Compound; Symmetry; Case; Method; Remark; Surface energy γ [J/m^2]
(101̄0) C14 HfAl₂ surface; -; -; r2SCAN; -; 1.84
CuMg2GaS4; I-42m; (211) surface; r2SCAN+rVV10; -; 0.87
(011̄1) yttrium oxyselenide surface; P3̄m1, no. 164; -; r2SCAN; -; 0.70
(001) Y₅Fe₂Te₂ surface; Cmcm, no. 63; -; r2SCAN; -; 0.55
(010) Cs₂Mg₃SnP₄ surface; Cm, no. 8; -; r2SCAN+rVV10; -; 0.64
Ti4WC5; I4/m; (310) surface; r2SCAN; -; 1.60
Gd3InO; Pm-3m; (100) surface; r2SCAN+rVV10; -; 1.23
(0001) ScInO₃ surface; R3̄, no. 148; -; r2SCAN; -; 1.37
Ti2MoGe6; C222; (130) surface; r2SCAN; -; 1.45
(110) Nb₄₈InSi₁₅ surface; P1, no. 1; -; r2SCAN; -; 2.14
YAgSe2; P212121; (011) surface; r2SCAN; -; 0.53
(010) Mg₂NiNb₂O₈ surface; C2/c, no. 15; -; r2SCAN; -; 1.17
OsZn15Sn16As24N8; P1; (01-1) surface; r2SCAN; -; 0.69
(210) PdNb₃₁N₃₂ surface; Pm3̄m, no. 221; -; r2SCAN; perhaps lowered by a distortion; 1.45
(021) LaGeBi surface; Cmcm, no. 63; -; r2SCAN+rVV10; -; 0.81
(111) CuCrTeO₆ surface; Pnn2, no. 34; -; r2SCAN+U; -; 0.93